First-principles data

| Formula | System | Theory | Remark | Common logarithm of the unimolecular rate coefficient in the high-pressure limit (s⁻¹), 200 °C | Common logarithm of the unimolecular rate coefficient in the high-pressure limit (s⁻¹), 300 °C | Common logarithm of the unimolecular rate coefficient in the high-pressure limit (s⁻¹), 400 °C |
|---|---|---|---|---|---|---|
| gas-phase reaction Sn(OMe)4 → SnH(OMe)3 + HCHO | - | transition-state theory on ωB97M(2)//PBE0-D3(BJ) | not checked against measurements | -10.9 | -6.6 | -3.7 |
| gas-phase reaction Nb(OiPr)5 → NbH(OiPr)4 + Me2CO | - | transition-state theory on ωB97M(2)//PBE0-D3(BJ) | not checked against measurements; the saddle lies below the separated products | -4.7 | -1.6 | 0.6 |
| the gas-phase reaction SnH3(NHMe) → SnH4 + HN=CH2 | - | transition-state theory on r2SCAN-D4//PBE0-D3(BJ) | not checked against measurements | -15.5 | -10.6 | -7.1 |
| gas-phase reaction TaEtCl4 → TaHCl4 + C2H4 | - | transition-state theory on PBE0-D3(BJ) | not checked against measurements; the saddle lies below the separated products | 0.0 | 2.3 | 3.9 |
| gas-phase reaction InCl2(NHtBu) → InCl2(NH2) + Me2C=CH2 | - | transition-state theory on r2SCAN-D4//PBE0-D3(BJ) | not checked against measurements | -12.7 | -8.1 | -4.9 |
| gas-phase reaction Sn(NMe2)4 → SnH(NMe2)3 + MeN=CH2 | - | transition-state theory on ωB97M-V//PBE0-D3(BJ) | not checked against measurements | -12.0 | -7.4 | -4.2 |
| gas-phase reaction BMe2(O2CH) → BHMe2 + CO2 | - | transition-state theory on ωB97M(2)//PBE0-D3(BJ) | not checked against measurements | -2.2 | 0.6 | 2.6 |
| gas-phase reaction Si(NHtBu)(OMe)3 → Si(NH2)(OMe)3 + Me2C=CH2 | - | transition-state theory on ωB97M-V//PBE0-D3(BJ) | not checked against measurements | -19.4 | -13.6 | -9.5 |
| gas-phase reaction B(iBu)3 → BH(iBu)2 + Me2C=CH2 | - | transition-state theory on CCSD(T)//ωB97M-V | not checked against measurements | -0.2 | 2.2 | 3.8 |
| gas-phase reaction ZnEt2 → ZnHEt + C2H4 | - | transition-state theory on ωB97M-V//PBE0-D3(BJ) | not checked against measurements | -8.6 | -4.9 | -2.2 |
| gas-phase reaction SiH3I → SiH2 + HI | - | transition-state theory on PBE0-D3(BJ) | not checked against measurements; the saddle lies below the separated products | -17.5 | -11.4 | -7.2 |
| gas-phase reaction SeH(NEtMe) → Se + HNEtMe | - | transition-state theory on CCSD(T)//PBE0-D3(BJ) | not checked against measurements; the products need a change of spin | -2.1 | 0.6 | 2.5 |
| gas-phase reaction As(NEt2)3 → As(NHEt)(NEt2)2 + C2H4 | - | transition-state theory on ωB97M(2)//PBE0-D3(BJ) | not checked against measurements | -16.3 | -11.1 | -7.4 |
| gas-phase reaction Si(nBu)(OMe)3 → SiH(OMe)3 + C4H8 | C4H8: 1-butene | transition-state theory on ωB97M(2)//PBE0-D3(BJ) | not checked against measurements | -24.0 | -17.5 | -13.0 |
| gas-phase reaction SiF3(NEtMe) → SiF3(NHMe) + C2H4 | - | transition-state theory on ωB97M-V//PBE0-D3(BJ) | not checked against measurements | -21.2 | -15.1 | -10.8 |
| gas-phase reaction AlH2(vinyl) → AlH + C2H4 | - | transition-state theory on r2SCAN-D4//ωB97M-V | not checked against measurements | -15.0 | -10.1 | -6.6 |
| the gas-phase reaction SiF3(NHMe) → SiHF3 + HN=CH2 | - | transition-state theory on ωB97M(2)//PBE0-D3(BJ) | not checked against measurements | -25.8 | -19.1 | -14.3 |
| the gas-phase reaction GeH3(OMe) → GeH4 + HCHO | - | transition-state theory on CCSD(T)//PBE0-D3(BJ) | not checked against measurements; a structure keeps a stray imaginary mode | -19.0 | -13.4 | -9.5 |
| gas-phase reaction GeH3I → GeH2 + HI | - | transition-state theory on ωB97M-V//PBE0-D3(BJ) | not checked against measurements; the saddle lies below the separated products | -7.6 | -3.7 | -0.9 |
| gas-phase reaction Si(NEt2)(OMe)3 → SiH(OMe)3 + EtN=CHMe | - | transition-state theory on r2SCAN-D4//PBE0-D3(BJ) | not checked against measurements | -19.2 | -13.6 | -9.6 |
| gas-phase reaction Zr(vinyl)4 → ZrH(vinyl)3 + C2H2 | - | transition-state theory on ωB97M-V | not checked against measurements; the saddle lies below the separated products | -4.6 | -1.5 | 0.7 |
| gas-phase reaction RhHI2 → RhI + HI | - | transition-state theory on CCSD(T)//PBE0-D3(BJ) | not checked against measurements; the saddle lies below the separated products; a ground state's spin is unsure; spin-orbit coupling is treated only roughly; the products need a change of spin | -3.0 | 0.2 | 2.3 |
| the gas-phase reaction SiH3(StBu) → SiH2 + tBuSH | - | transition-state theory on ωB97M-V//PBE0-D3(BJ) | not checked against measurements; the saddle lies below the separated products | -15.2 | -10.2 | -6.7 |
| gas-phase reaction Sc(NiPr2)3 → ScH(NiPr2)2 + iPrN=CMe2 | - | transition-state theory on PBE0-D3(BJ) | not checked against measurements; the saddle lies below the separated products | 1.7 | 4.7 | 6.0 |
| gas-phase reaction GaH2(NHMe) → GaH3 + HN=CH2 | - | transition-state theory on ωB97M-V//PBE0-D3(BJ) | not checked against measurements | -5.2 | -2.0 | 0.2 |
| gas-phase reaction SnEt4 → SnHEt3 + C2H4 | - | transition-state theory on ωB97M(2)//PBE0-D3(BJ) | not checked against measurements | -22.2 | -15.9 | -11.4 |
| the gas-phase reaction BiH2(NiPr2) → BiH3 + iPrN=CMe2 | - | transition-state theory on ωB97M(2)//PBE0-D3(BJ) | not checked against measurements | -13.2 | -8.6 | -5.3 |
| gas-phase reaction SiH3(NMe2) → SiH(NMe2) + H2 | - | transition-state theory on PBE0-D3(BJ) | not checked against measurements | -13.4 | -8.7 | -5.4 |
| the gas-phase reaction InH2Ph → InH + C6H6 | - | transition-state theory on CCSD(T)//PBE0-D3(BJ) | not checked against measurements | -11.3 | -7.0 | -3.9 |
| gas-phase reaction ZnMeEt → ZnHMe + C2H4 | - | transition-state theory on ωB97M-V//PBE0-D3(BJ) | not checked against measurements | -8.6 | -4.8 | -2.1 |
| gas-phase reaction BiH2Cl → BiH + HCl | - | transition-state theory on CCSD(T)//ωB97M-V | not checked against measurements; the products need a change of spin | -2.2 | 0.6 | 2.5 |
| the gas-phase reaction AlH2(OiPr) → AlH3 + Me2CO | - | transition-state theory on PBE0-D3(BJ) | not checked against measurements; the saddle lies below the separated products | -2.7 | 0.8 | 3.3 |